DFT results

| Crystal | Case | Method | Remark | Quadrupole coupling C_Q of ¹¹⁵In [MHz] | Field-gradient asymmetry η |
|---|---|---|---|---|---|
| a-InGaZnO4 (cooling rate 270 K/ps) | In atom (with a share of the trapped electrons; neighbours O at 2.06, 2.42 and 2.43 Å; nearest metal Zn at 3.14 Å; 2.84 Å from the defect) at interstitial H (charge -1; as a hydroxyl; nearest metals In at 2.6 Å, In at 2.7 Å, Ga at 2.8 Å, In at 2.8 Å and In at 3.0 Å) | HSE06 on r2SCAN geometries | such values missed their lab check, which had only other elements; a learned potential made the glass; metals trap two of the electrons, and in HSE06 such forms are almost never as stable as charge +1; includes a lasting rearrangement of the glass | -572 | 0.17 |